Compound	Symmetry	System	Functional	Result
Ti2TaC2N	No. 194	-	r²SCAN	resistivity times mean free path 37.5 10⁻¹⁶ Ω m²; resistivity times mean free path, along the best axis 33.9 10⁻¹⁶ Ω m²; resistivity times mean free path, along the worst axis 47.5 10⁻¹⁶ Ω m²; spin polarisation of the current, negative for the minority spin 0.00 %
Fe2GaB2H	Cmmm	-	r²SCAN	density 6.89 g/cm³; energy above competing phases 234 meV/atom; cohesive energy 4.43 eV/atom; states at Fermi level 0.33 per eV per atom
VFePt2	No. 123	-	r²SCAN	volume 13.9 Å³ per atom
SiOTe	No. 14	-	HSE	calculated least direct gap 2.69 eV; calculated band gap with spin-orbit coupling 2.37 eV
CeGdN2	No. 166	-	r²SCAN	volume 15.9 Å³ per atom
Ni3GaSb	No. 62	-	HSE	formation energy -0.35 eV per atom
Hf4ZnC3Bi	No. 11	-	r²SCAN	density 11.82 g/cm³; energy above competing phases 0 meV/atom; cohesive energy 6.62 eV/atom; states at Fermi level 0.20 per eV per atom
Ca4PrTb3Al4Te16	No. 1	-	the study of doping limits (r²SCAN+rVV10, against HSE06's band edges)	n-type doping limit below the conduction-band bottom 0.73 eV; lower doping limit 0.73 eV
LiSrAs	No. 187	-	HSE	calculated least direct gap 1.57 eV; calculated band gap with spin-orbit coupling 1.16 eV
Sc2Ti3Ge3	P63/mcm	-	r²SCAN	density 5.33 g/cm³; energy above competing phases 134 meV/atom; cohesive energy 4.90 eV/atom; states at Fermi level 0.51 per eV per atom
Li6Cu4MgZn4Si5S20	No. 82	Ni substituting for Cu	the study of a defect (r²SCAN, against HSE06's band edges)	defect's formation energy in mid-gap, under the growth that favours it 0.76 eV
CuInAsO3I	No. 2	-	HSE	calculated band gap 2.19 eV
Nb5MoTe4	No. 65	-	r²SCAN+rVV10	density 7.98 g/cm³; energy above competing phases 74 meV/atom; cohesive energy 5.35 eV/atom; states at Fermi level 0.46 per eV per atom
LaNiO2	No. 123	(001)-oriented surface	RPBE	adsorption energy of H by RPBE -0.17 eV; adsorption energy of CO by RPBE -0.78 eV; adsorption energy of H less that of CO by RPBE 0.60 eV
Cs2RaO2	No. 166	(0001)-oriented surface	r²SCAN+rVV10	surface energy 0.10 J/m²
Rb2LiLaH6	No. 225	(331)-oriented surface	r²SCAN	surface energy 0.25 J/m²